{"compound": "TaMo₂", "space_group": "Cmcm, No. 63", "method": "HSE", "lowest optical phonon frequency at Γ (imaginary shown as negative) [1/cm]": 121.1}
{"compound": "Sc₃As₂S", "space_group": "Immm, No. 71", "system": "(100) biaxial strain, ε = -3%", "method": "PET-MAD-S 1.6 (machine-learned potential)", "cell volume per atom [A^3/atom]": 19}
{"compound": "ScPdP", "space_group": "F4̄3m, No. 216", "method": "GGA-PBEsol", "orientationally averaged effective hole mass (harmonic average) [mₑ]": 0.244, "shear modulus (VRH average) [GPa]": 43.75, "E_VRH [GPa]": 118.1, "second-order elastic constant C11 [GPa]": 164.9, "second-order elastic constant C12 [GPa]": 114.4}
{"compound": "Ga₃AlN₃As", "space_group": "P3m1, No. 156", "method": "r²SCAN+SOC", "cell volume per atom [A^3/atom]": 14}